Calculated properties

At the RPBE//rev-vdW-DF2 level, the elementary step NH* + O* → OH* + N* on CoAl(110) with mixed Al/Co termination shows an E_a relative to separately adsorbed reactants of 1.41 eV.